{"formula": "Cu16CoIn7O32", "sg": "P1", "xc": "r2SCAN+U", "density [g/cm³]": 6.92, "energy above competing phases [meV/atom]": 51}
{"formula": "Bi2MoO6", "sg": "Aea2", "case": "S at an interstitial site (S_i)", "xc": "the study of a defect (r2SCAN, against HSE06's band edges)", "defect's formation energy in mid-gap, under the growth that favours it [eV]": 0.61, "interstitial's formation energy in mid-gap, from its element [eV]": 0.38}
{"formula": "1T-PtS2", "xc": "r2SCAN+rVV10", "density [g/cm³]": 7.68, "energy above competing phases [meV/atom]": -100, "cohesive energy [eV/atom]": 4.51, "experiment": "density 7.66 g/cm³ (hexagonal, powder), cohesive energy 4.25 eV per atom (heats of formation)"}
{"formula": "NdSbO4", "sg": "P2_1/c", "xc": "HSE06", "formation energy [eV per atom]": -2.39}